{"compound": "orthorhombic BiSc₄Se₃", "space_group": "Pmmm", "system": "neutral bismuth-on-selenium antisite defect (site 1 of 2), 32-atom cell", "method": "DFT-LDA", "density of states within about 0.4 eV of the Fermi level [states/eV per atom]": 0.567}
{"compound": "hexagonal CuKTe(112̄0) surface", "space_group": "P6̄m2", "system": "15.4 Å film", "method": "HSE06 hybrid DFT", "computed smallest direct gap [eV]": 1.974}
{"compound": "PbBiO2F", "space_group": "P21/m", "system": "(010) surface, 7.7 Å film", "method": "r2SCAN+rVV10", "electron affinity [eV]": 2.04}
{"compound": "Pt2BiSe3", "space_group": "R-3m", "system": "Sn substituting for Bi, 1 in 4", "method": "rev-vdW-DF2", "remark": "doubtful: it includes the strain energy of another functional's geometry", "substitution energy [eV]": -0.28}
{"compound": "1T-platinum disulfide", "system": "niobium-on-platinum substitution, 1 in 9", "method": "PBEsol+DMFT", "largest lasting moment of a d shell in the paramagnet [μB]": 0.555, "largest instantaneous moment of a d shell [μB]": 1.688}
{"compound": "cubic CoInSb", "space_group": "F4̄3m", "system": "iridium-on-cobalt substitution, 1 in 8", "method": "HSE06 hybrid DFT", "density of states within about 0.4 eV of the Fermi level [states/eV per atom]": 0.438}
{"compound": "tetragonal ZnPd₄Ti₄(001) surface", "space_group": "I4/mmm", "system": "3.8 Å film", "method": "PET-OMat-S (machine-learned potential)", "surface energy [J/m2]": 1.65}
{"compound": "trigonal BiSb₅Se₉", "space_group": "P31m", "method": "r2SCAN+D3(BJ)", "mean electron effective mass [m_e]": 0.15}